* α-cristobalite SiO₂(101) surface with 4.9 single silanol groups per nm², band of the torsion of NH2 bonded to Hf (mixed with the motion of the slab's own bonds; one mode per cell) at the reacting site after the step O-HfCl3* + NH3 → O-HfCl2(NH2)* + HCl (earlier: HfCl4 binds at O-H and loses Cl as HCl), lateral cell size 1.6 nm²: r²SCAN+rVV10 (remark: the product may have lower forms; less sure, as it couples to atoms that were held) contrib. of named motion to band 72 %